DFT results

heavily Sn-doped 4H-SiC (P6_3mc) with 2.08% substitution on the C sublattice (1.0×10²¹ cm⁻³), periodic neutral impurity centers of 3m symmetry, hexagonal site with a first shell of 4 Si, pristine r2SCAN lattice vectors, non-SOC calculation by HSE06 on r2SCAN geometries (remark: not checked against measurements; another form is close in energy, and other methods may prefer it; the valence band edge is ill-defined) → calculated mean energy of the Sn p level in the gap (above the valence band edge) 0.66 eV, calculated bottom of the Sn p level in the gap (above the valence band edge) 0.52 eV, calculated top of the Sn p level in the gap (above the valence band edge) 0.81 eV, filling fraction of the gap level with Sn p character 100 %, share on Sn of the Sn p level in the gap 33 %
4H-SiC (P63mc) with Sn on 2.78% of the C sites (1.3×10²¹ cm⁻³), periodic array of neutral dopants, site beside 4 Si (hexagonal), at the undoped r2SCAN lattice, site symmetry 3m, no spin-orbit coupling by r2SCAN meta-GGA (remark: not checked against measurements; another form is close in energy, and other methods may prefer it; the valence band edge is ill-defined) → calculated mean energy of the Sn p level in the gap (above the valence band edge) 0.69 eV, calculated bottom of the Sn p level in the gap (above the valence band edge) 0.10 eV, calculated top of the Sn p level in the gap (above the valence band edge) 1.35 eV, filling fraction of the gap level with Sn p character 100 %, share on Sn of the Sn p level in the gap 33 %